Formula	Space group	Case	Functional	Result	lab value
Fe-Pt-Co compound Fe2PtCo9	P4/mmm	-	LDA	density 11.02 g/cm³; mean distance to the nearest neighbour 2.425 Å; lattice constant a 3.483 Å; lattice constant c 10.40 Å; mean distance from the Co site to its 12 nearest neighbours 2.459 Å	-
lutetium niobium carbide (LuNbC2)	R-3m	-	GGA-PBEsol	density 9.859 g/cm³; mean distance to the nearest neighbour 2.273 Å; lattice constant a 3.236 Å	-
AlTlSiO4	P6_3	-	GGA-PBE	density 4.915 g/cm³; mean distance to the nearest neighbour 1.856 Å; lattice constant a 5.320 Å; lattice constant c 8.918 Å; mean distance from the Tl site to its 9 nearest neighbours 3.096 Å	-
rocksalt zirconium mononitride	Fm-3m	+2% biaxial strain in the (001) plane	GGA-PBE	density 6.973 g/cm³; mean distance to the nearest neighbour 2.280 Å; shortest distance from Zr to its first shell of neighbours 2.280 Å; longest distance from Zr to its first shell of neighbours 2.344 Å; strain normal to the (001) plane -0.774 %	unstrained ZrN (cubic, Fm-3m): density = 7.32 g/cm³ (293 K)
Au-Ag-Sn compound Au3Ag2Sn	C2/m	-	GGA-PBEsol	density 14.30 g/cm³; mean distance to the nearest neighbour 2.838 Å; lattice constant a 8.959 Å; lattice constant b 4.874 Å; lattice constant c 5.728 Å; β of the conventional cell 120.8 °	-
HfSi4Ge5	I-4m2	-	GGA-PBE	density 4.665 g/cm³; mean distance to the nearest neighbour 2.450 Å; lattice constant a 3.985 Å; lattice constant c 29.33 Å; mean distance from the Hf site to its 4 nearest neighbours 2.657 Å	-
face-centered cubic elemental silver	-	-	GGA-PBE	density 10.05 g/cm³; lattice constant a 4.147 Å	density = 10.5 g/cm³ (cubic close-packed), a = 4.09 Å (fcc, 300 K, derived from recommended density)
Ti-Co-Al compound TiCoAl2	R3m	-	GGA-PBE	density 4.471 g/cm³; mean distance to the nearest neighbour 2.560 Å; lattice constant a 2.872 Å; lattice constant c 25.07 Å; mean distance from the Co site to its 12 nearest neighbours 2.674 Å	-